With DFT (LDA), we obtain for Li2PdSb [F-43m] a density of states within about 0.2 eV of the Fermi energy of 0.299 states/eV per atom and a ⟨vF⟩ of 8.313 10⁵ m/s.

Calculations on Be2Mg2Se3Te [R3m] (-1% [1-100] uniaxial strain) with DFT (PBEsol) yield an average volume per atom of 22.6 Å³/atom.

Calculations on WMoTaC3 [P-6] with HISS yield an average volume per atom of 10.5 Å³/atom.

With r2SCAN+rVV10, we obtain for La2NiInC [P4/mmm] an enthalpy of formation of -0.36 eV/atom.

With DFT (r2SCAN), we obtain for SrCa2In2As4 [C2/m] a lowest Γ-point phonon frequency excluding acoustic modes (imaginary reported as negative) of 61.57 1/cm.

Calculations on W2HfSi2C5 [P3m1] with SevenNet-l3i5 (machine-learned potential) yield an average volume per atom of 12.6 Å³/atom.

Calculations on Sb4Al4P3As5 [Cm] with DFT (PBEsol) yield an enthalpy of formation of -0.06 eV/atom.

With DFT (r2SCAN), we obtain for Cd3In2GaP3Se3 [Cm] (biaxial ε∥ = +1.6%, (010) plane) (remark: without LO-TO splitting) a highest phonon wavenumber at q = 0 (without LO–TO splitting) of 339 1/cm.

With hybrid DFT (HSE06), we obtain for CdIn2Te2Se2 [C2] an average volume per atom of 33.1 Å³/atom.

Calculations on W4Nb2C3Si3 [P3m1] with TM yield a density of states within about 0.4 eV of the Fermi energy of 0.472 states/eV per atom.

Calculations on Ca3Nb2O8 [R-3m] with r2SCAN+rVV10 yield an enthalpy of formation of -3.14 eV/atom.

With DFT (r2SCAN), we obtain for CuAuAl2S4 [I-4] an enthalpy of formation of -0.86 eV/atom.

With PBEsol+SOC, we obtain for vanadium disulfide [R-3m] a net spin moment of 0.15 Bohr magnetons per atom.

Calculations on Al8P5Sb3 [Pm] (on the lattice of Ga8P5Sb3) with ωB97X yield a computed E_gap of 5.28 eV.

With DFT (LDA), we obtain for TlBiSe2 [R3m] (remark: without LO-TO splitting) a highest phonon wavenumber at q = 0 (without LO–TO splitting) of 152 1/cm.

Calculations on RuRh2Ga3 [P4/mmm] with MS-PBEl yield a computed E_gap of 0.00 eV.

With rev-vdW-DF2, we obtain for lead tetrafluoride [I4/mmm] (biaxial ε∥ = +1.5%, (001) plane) an energy relative to the unstrained structure of 4.178 meV/atom and a half-trace of the in-plane stress tensor (compression negative) of 2.974 GPa.

With DFT (PBEsol), we obtain for LiAg3TiSe2S2 [Cmm2] (remark: doubtful: the cell and its end members may not have kept one structure) an enthalpy of mixing ΔH_mix from the P-43m end members LiAg3TiSe4 and LiAg3TiS4 of -1.154 meV/atom.

Calculations on YRe2Ga2C [P4/mmm] with DFT (r2SCAN) yield a lowest Γ-point phonon frequency excluding acoustic modes (imaginary reported as negative) of 90.58 1/cm.

Calculations on Sn6STe5 [P-3m1] (biaxial ε∥ = -4.5%, (10-10) plane) with hybrid DFT (HSE06) yield a computed E_gap of 0.00 eV.

Calculations on half-Heusler LuNiSb (P = 8 GPa) with hybrid DFT (HSE06) yield a computed minimum direct band gap of 1.692 eV.

With hybrid DFT (HSE06), we obtain for ScGeIO6 [P312] a computed minimum direct band gap of 2.847 eV.

With DFT (LDA), we obtain for VCoGe [P63/mmc] (remark: without LO-TO splitting) a highest phonon wavenumber at q = 0 (without LO–TO splitting) of 307 1/cm.

Calculations on SrTiPt2Ga [I-4m2] (-0.5% biaxial strain in the (001) plane) with DFT (r2SCAN) yield an average volume per atom of 20.0 Å³/atom.